Computed values

According to GGA-PBEsol, the AuAg2(0001) surface (P-3m1, trigonal) (21.7 Å thin film) has a DOS near EF (about ±0.2 eV) of 0.300 states/eV per atom.

In the lab, SiC (F-43m) shows a band gap of 2.2 eV (β (cubic, diamond-type)). At the HSE level, 3C-carborundum (F-43m, cubic) shows a computed largest eigenvalue gap in the neighborhood of the Fermi level of 2.258 eV and a computed gap between the highest occupied and lowest unoccupied levels of 2.258 eV.

According to rev-vdW-DF2, B1 lanthanum monoantimonide has a ⟨vF⟩ of 6.026 10⁵ m/s.

According to BLYP, MgCoGeO4 (Imma, orthorhombic) has a highest spin moment of any atom of 2.521 Bohr magnetons.

At the rev-vdW-DF2 level, the diamond cubic elemental silicon(110) surface (Fd-3m, cubic) (5.8 Å slab, dangling bonds saturated with H) shows an ionisation energy of 5.0 eV.

According to PBE0@PBE, a neutral vacant tellurium site (VTe) (site 1 of 4) in In2TeSe (P1, triclinic) (supercell of 32 atoms) has a computed largest eigenvalue gap in the neighborhood of the Fermi level of 1.641 eV and a computed gap between the highest occupied and lowest unoccupied levels of 1.641 eV.

In the lab, the (110) surface of InP (F-43m) shows an ionisation energy of 5.68 eV (single crystal, (110) face, photoelectric threshold). According to HSE06@PBE, the (110) surface of zinc-blende InP (F-43m) (6.2 Å film) has an ionisation energy of 5.6 eV.

According to r²SCAN, Pb2SnS2Se (P3m1, trigonal) (remark: doubtful) has a hole eff. mass (directional harmonic avg.) of 0.112 mₑ.

At the GFN1-xTB (tight binding) level, NaAg4Cl5 (P-1) shows an atomic volume of 21 Å3/atom.

At the GGA-PBE level, niobium substituting for titanium (NbTi) (next to 4 C and 2 N) in Ti2CN (P4/mmm, tetragonal) (1 in every 16 substituted) shows a substitutional energy of 0.9 eV.

According to PW91, a neutral magnesium-on-germanium antisite defect (MgGe) in Mg2SnGeO6 (R3, rhombohedral) (40 atoms per supercell, pure elements as reference) (remark: doubtful: it includes the strain energy of another functional's geometry) has a formation energy of 2.1 eV.

At the GGA-PBE level, a neutral vacant gallium site (VGa) in Mg3GaAlO6 (R3m, rhombohedral) (44 atoms per supercell, pure elements as reference) shows a formation energy of 8.3 eV.